Simulation summary

According to hybrid DFT (HSE06), Sn substituting for Ga near the a-HfO2/a-InGaZnO4 interface (within non-crystalline InGaZnO4, 2.9 Å from interface no. 1) (remark: one site in one model; shallow levels aren't counted) has an only stable charge state within the gap of amorphous InGaZnO4 of 1 e.

According to HISS, an O vacancy with added H and F near the interface of amorphous SiO2 on amorphous InGaZnO4 (within non-crystalline SiO2, 5.6 Å from interface no. 1) (remark: one site in one model; shallow levels aren't counted) has an only stable charge state within the gap of amorphous InGaZnO4 of 2 e.

At the DFT (r2SCAN) level, O-vacancy defect near the interface of an amorphous Al2O3 film on amorphous InGaZnO4 (z = 0.6 Å into a-Al2O3 (z = 0 at interface 1), bonding neighbors: 3 Al) (remark: one site in one model; shallow levels aren't counted; a lower structure may be missing) shows an only stable charge state within the gap of amorphous InGaZnO4 of 2 e.